Formula & Space group & System & Theory & Remark & Result \\
\hline
free-standing hexagonal BN monolayer with one B atom replaced by Mo & - & - & r2SCAN+rVV10 & such values missed their lab check & (+1/0) CTL above the VBM 0.40 eV; charge-state transition energy E(+1/0) on the absolute vacuum scale -5.64 eV \\
interstitial H in loosely packed, low-density amorphous InGaZnO$_{4}$ (4.75 g/cm³) & - & averaged over sites & DD-PBE0 & a learned potential made the glass; not checked against measurements; leaves out levels buried in the valence band, so may be too shallow; some of its traps are shallow in r2SCAN, and may ionise in a larger cell & filled Kohn-Sham defect level relative to the conduction band minimum (charge -1, as a hydroxyl beside two trapped electrons) -2.17 eV \\
Li$_{2}$IrIn & F$\bar{4}$3m & relaxed using the r2SCAN functional & HSE06 + Boltzmann transport with a constant relaxation time & the same calculation in r2SCAN missed its lab check on Hall coefficients for a constant mean free path; the mean Hall coefficient's sign depends on the scattering that is assumed & normal Hall coefficient at 295 K (low field, negative for n-type conduction) 0.511 ×10⁻¹⁰ m³/C \\
the gas-phase reaction Hf(iBu)(NMe2)3 → Hf(NMe2)3 + iBu & - & - & PBE0-D3(BJ) & not checked against measurements & bond-breaking enthalpy at 298 K 305.3 kJ/mol; entropy of reaction, ΔS$_{rxn}$ (T = 298 K, P = 1 bar) 197 J/(mol K) \\
interstitial Cu in amorphous GeSe$_{2}$ & - & defect charge -1, E$_{F}$ at mid-gap, mean over cells (lowest-energy site in each) & DFT (r2SCAN) & not checked against measurements; a learned potential made the glass; the guest binds to a flaw of the glass in some cells & solution energy with respect to elemental bulk Cu 0.04 eV; solution energy relative to a free copper atom -3.86 eV \\
reactant complex of the gas-phase protolysis Rh(acac)3 + HCl → Rh(acac)2Cl + Hacac & - & singlet; Hacac: acetylacetone (enol), acac: acetylacetonate & ωB97X-D3(BJ) & - & Rh-O internuclear distance for the bond broken in going from reactants to products 2.00 Å; Mayer bond order of the Rh–O bond broken in the reaction 1.00; H-Cl internuclear distance for the bond broken in going from reactants to products 1.31 Å; Mayer bond order of the H–Cl bond broken in the reaction 0.91; separation of the rhodium and chlorine atoms between which the reaction forms a bond 4.41 Å; Rh–Cl Mayer BO (bond made in the reaction) 0.00 \\
amorphous oxide of In and Zn in the atomic ratio 5:1 & - & In atom (with a share of the trapped electrons; neighbours O at 2.13, 2.25, 2.26 and 2.40 Å; nearest metal In at 2.89 Å; 1.94 Å from the defect) at an O vacancy holding one H (charge -1; as H on metal; the missing O was bonded to 3 In; nearest metals In at 1.9 Å, In at 2.0 Å, In at 2.4 Å, In at 2.7 Å and Zn at 4.0 Å) & r2SCAN ΔSCF & not checked against measurements; a learned potential made the glass; the structure isn't a minimum in HSE06; it may ionize in a larger cell; metals trap two of the electrons, and in HSE06 such forms are almost never as stable as charge +1; without the cell's charged background, about 0.2 eV higher per unit of positive charge & In 3d core-level shift (CLS) from the mean In binding energy in the pristine film -0.38 eV \\
H loss step SiHN(C(CH$_{3}$)(NCH$_{3}$))(CH$_{3}$)* → SiN(C(CH$_{3}$)(NCH$_{3}$))(CH$_{3}$)* + H* on the Si-terminated RhSi(011) slab (MnP prototype, cell axes b < a < c) & - & - & rev-vdW-DF2 & this method missed its lab check & activation barrier relative to the adsorbed reactant 0.36 eV \\
CNH* → NH* + C* on Al/Sc-terminated Al$_{3}$Sc(111) & - & - & RPBE//rev-vdW-DF2 & not checked against measurements; an adsorbed atom has sunk below the surface & Δ$_{r}$E for separately adsorbed species -1.66 eV \\
InP & - & missing P atom, charge -1, atom: P with 4 In at 2.55 to 2.59 Å, 4.2 Å from the defect & DFT (r2SCAN) & the vacancy's electrons may be shared out unevenly & QTAIM atomic charge of P in the ground state -0.83 e; P Bader charge variation ΔQ with respect to the perfect lattice -0.01 e \\
bare Cu(111) & - & intact adsorbed GaCl, coverage 1.14 per nm² & r2SCAN on r2SCAN+rVV10 geometries & - & work function (WF) of the surface with the adsorbed species 5.22 eV \\
3C-SiC & F$\bar{4}$3m & K on the Si site, optimal growth conditions for doping, K at 0 eV and Si at -0.53 eV on a chemical-potential scale where the pure elements are 0 & r2SCAN with HSE06 band edges & not converged with the cell's size; not checked against measurements & E$_{form}$ at the VBM (q = +1) 7.70 eV; E$_{form}$ at the VBM (q = 0) 9.20 eV; E$_{form}$ at the VBM (q = -1) 11.24 eV; E$_{form}$ at the VBM (q = -2) 13.84 eV; midgap formation energy 8.81 eV \\